When oxygen-assisted abstraction HCOOH* + O* → HCOO* + OH* on Ru(0001) precovered with 9.8 O per nm² (A = 1.02 nm²) is calculated with harmonic transition-state theory on optB88-vdW//rev-vdW-DF2 (remark: the same calculation in rev-vdW-DF2 missed its lab check on clean surfaces' barriers; the saddle is mainly another motion than the bond's breaking; may be too fast, as any rise to the separated fragments isn't counted), the log10 of the reverse rate constant in s⁻¹ at 300 °C, per site at unit coverages is 5.3.

We ran harmonic transition-state theory on RPBE//rev-vdW-DF2 on the reaction Si<sub>2</sub>H<sub>6</sub>* → 2 SiH<sub>3</sub>* on Ni/Si-terminated NiSi(111) precovered with 2.6 PF<sub>3</sub> per nm² (A = 1.16 nm²) (remark: the surface itself rearranges; the layer rearranges into a higher form than its reference, and a lower one may exist) and found that its log10 of the reverse rate constant in s⁻¹ at 300 °C, per site at unit coverages is -6.8.

We ran harmonic transition-state theory on r²SCAN+rVV10//rev-vdW-DF2 on the reaction Ta(NH2)F5* → Ta(NH2)F4* + F* on N-terminated ε-TaN(10-11) (remark: the same calculation in rev-vdW-DF2 missed its lab check on barriers) and found that its log10 of the reverse rate constant in s⁻¹ at 300 °C, per site at unit coverages is -1.7.

We ran harmonic transition-state theory on rev-vdW-DF2 on the elementary step hfac* + CH<sub>3</sub>OH* → H(hfac)* + CH<sub>3</sub>O* over Rh(100) (Hhfac: hexafluoroacetylacetone (enol), hfac: hexafluoroacetylacetonate) (remark: this method missed its lab check on barriers) and found that its log10 of the reverse rate constant in s⁻¹ at 300 °C, per site at unit coverages is 10.8.

When conversion of the ring species cyclo[CH(SiI<sub>2</sub>)CHCHCHCH]* to cyclo[CH(SiI)CHCHCHCH]* with release of I* onto Co/Si-terminated CoSi<sub>2</sub>(110) is calculated with harmonic transition-state theory on optB88-vdW//rev-vdW-DF2 (remark: the same calculation in rev-vdW-DF2 missed its lab check on barriers; no saddle, as the path falls straight to the products), the log10 of the reverse rate constant in s⁻¹ at 300 °C, per site at unit coverages is 12.3.

We ran harmonic transition-state theory on RPBE//rev-vdW-DF2 on the reaction SiH<sub>2</sub>I<sub>2</sub>* → SiHI<sub>2</sub>* + H* on Ru/Si-terminated CsCl-type RuSi(110) with 2.1 trimethylenemethane (tmm) per nm² preadsorbed (0.97 nm² cell, tmm: trimethylenemethane) (remark: the surface itself rearranges; the layer rearranges into a higher form than its reference, and a lower one may exist; the barrier may be too low, as DFT didn't follow the whole path) and found that its log10 of the reverse rate constant in s⁻¹ at 300 °C, per site at unit coverages is 2.1 and its log10 of the reactive sticking probability at 300 °C, assuming no blocking by the layer is -7.1.

When the reaction Si2H6* → SiH3SiH2* + H* on Si-terminated tetragonal MoSi2(112) precovered with 5.6 I per nm² (1.24 nm² cell) is calculated with harmonic transition-state theory on optB88-vdW//rev-vdW-DF2 (remark: the same calculation in rev-vdW-DF2 missed its lab check on clean surfaces' barriers; the surface itself rearranges; the layer rearranges into a higher form than its reference, and a lower one may exist; the barrier may be far too high, as the path may not begin at the reactant's lowest pose; the search may have missed a lower arrangement of the layer), the log10 of the reverse rate constant in s⁻¹ at 300 °C, per site at unit coverages is 5.2.

We ran harmonic transition-state theory on rev-vdW-DF2 on the reaction OH* → H* + O* on Ir(211) precovered with 9.1 O per nm² (1.09 nm² cell) (remark: this method missed its lab check on clean surfaces' barriers; the layer rearranges into a lower form than its reference; the layer rearranges into a higher form than its reference, and a lower one may exist; the layer has a lower arrangement that the search missed; the search may have missed a lower arrangement of the layer) and found that its log10 of the reverse rate constant in s⁻¹ at 300 °C, per site at unit coverages is 8.5.

We ran harmonic transition-state theory on RPBE//rev-vdW-DF2 on the formation of Mo(NH<sub>2</sub>)I<sub>3</sub>* and I* from Mo(NH<sub>2</sub>)I<sub>4</sub>* on the Mo/N-terminated β-Mo<sub>2</sub>N(001) slab (remark: the program warned about an electronic state; close to its periodic image, so may depend on the cell's size; no saddle, as the path falls straight to the products) and found that its log10 of the reverse rate constant in s⁻¹ at 300 °C, per site at unit coverages is 4.0.

We ran harmonic transition-state theory on RPBE//rev-vdW-DF2 on Si<sub>2</sub>H<sub>6</sub>(ads) → 2 SiH<sub>3</sub>(ads) on Mo(321) with 7.2 preadsorbed Cl atoms per nm² (A = 1.11 nm²) (remark: the layer rearranges into a higher form than its reference, and a lower one may exist; only an estimate, as no saddle converged) and found that its log10 of the reverse rate constant in s⁻¹ at 300 °C, per site at unit coverages is -13.4 and its log10 of the reactive sticking probability at 300 °C, assuming no blocking by the layer is -13.6.

When the reaction H2* + Cl* → HCl* + H* on Al/Rh-terminated RhAl(110) precovered with 6.9 Cl per nm² (1.01 nm² cell) is calculated with harmonic transition-state theory on r²SCAN+rVV10//rev-vdW-DF2 (remark: the same calculation in rev-vdW-DF2 missed its lab check on clean surfaces' barriers; an adsorbed state may be short-lived), the log10 of the reverse rate constant in s⁻¹ at 300 °C, per site at unit coverages is 7.4.

We ran harmonic transition-state theory on optB88-vdW//rev-vdW-DF2 on the reaction Si3H8* + Cl* → SiH3SiH2SiH2* + HCl* on Ni-terminated δ-Ni2Si(100) (axes b < a < c) precovered with 5.7 Cl per nm² (A = 1.05 nm²) (remark: the same calculation in rev-vdW-DF2 missed its lab check on clean surfaces' barriers; an adsorbed state may be short-lived; an adsorbate has partly split; the barrier may be too high, as the path starts above the reactants' lowest state; the layer rearranges into a higher form than its reference, and a lower one may exist; close to its periodic image, so may depend on the cell's size) and found that its log10 of the reverse rate constant in s⁻¹ at 300 °C, per site at unit coverages is -1.2.

We ran harmonic transition-state theory on r²SCAN+rVV10//rev-vdW-DF2 on SiI<sub>3</sub>CH<sub>3</sub>(ads) → CH<sub>3</sub>(ads) + SiI<sub>3</sub>(ads) on C54-TiSi<sub>2</sub>(131), Si/Ti-terminated, Miller indices referred to axes a < b < c (remark: the same calculation in rev-vdW-DF2 missed its lab check on barriers; it probably has a faster way to split; only an estimate, as no saddle converged) and found that its log10 of the reverse rate constant in s⁻¹ at 300 °C, per site at unit coverages is 6.2 and its log10 of the reactive sticking coefficient at 300 °C is 0.0.

When the reaction NH3* + Cl* → NH2* + HCl* on Al/Cu-terminated η2-CuAl(001) (axes b < c < a) is calculated with harmonic transition-state theory on RPBE//rev-vdW-DF2, the log10 of the reverse rate constant in s⁻¹ at 300 °C, per site at unit coverages is 8.9.

We ran harmonic transition-state theory on RPBE//rev-vdW-DF2 on the reaction cyclo[CH(SiI2)CHCHCHCH]* → cyclo[CH(SiI)CHCHCHCH]* + I* on Si-terminated Mo5Si3(110) (remark: a bond is so stretched that an adsorbate may be little more than its pieces; only an estimate, as no saddle converged) and found that its log10 of the reverse rate constant in s⁻¹ at 300 °C, per site at unit coverages is 8.3.

We ran harmonic transition-state theory on optB88-vdW//rev-vdW-DF2 on the reaction SiCl4* → SiCl3* + Cl* on Si-terminated NiSi2(111) precovered with 13.0 Si per nm² (1.15 nm² cell) (remark: the same calculation in rev-vdW-DF2 missed its lab check on clean surfaces' barriers; the surface itself rearranges; the saddle is mainly another motion than the bond's breaking) and found that its log10 of the reverse rate constant in s⁻¹ at 300 °C, per site at unit coverages is -2.7.